Calculated properties

Cr7Se8 (C2/m, No. 12), substitutional Te on the Se site (TeSe) (site 1 of 3), 1-in-16 replacement | HSE | total magnetization of the cell 7.157 μB | max. atomic spin moment ms 3.559 μB
S10Sn3Zr2 (P-3m1, No. 164), substitutional In on the Sn site (InSn) (site 2 of 2), 1-in-9 replacement | optB88-vdW (remark: doubtful: the moment doesn't fit the electron count, so bands are partly filled on this k-mesh) | total magnetization of the cell 0.865 μB | max. atomic spin moment ms 0.088 μB
AsCs2Tl (P21/m, No. 11), substitutional Hg on the Tl site (HgTl), doped with 25% mercury | AM05 (remark: doubtful) | total magnetization of the cell 0.000 μB | max. atomic spin moment ms 0.000 μB
LiMnSb (P4/nmm, No. 129), neutral H interstitial defect (H_{i}), periodic cell with 24 atoms | LDA+U | total magnetization of the cell 1 μB | max. atomic spin moment ms 4.385 μB